With ωB97X-D3(BJ), we obtain for gaseous ZnCl2(PH3) (name: dichloro(phosphine)zinc) a zero-point energy of 0.795 eV, a lowest harmonic wavenumber of 38 cm-1 and a highest harmonic wavenumber of 2534 cm-1.